DFT results

[DFT-PBEsol] ordered Na2Se0.5S2.5 [Cm, monoclinic]: mixing energy relative to Na2S3 and Na2Se3 in the Cmc21 structure = -1.766 meV per atom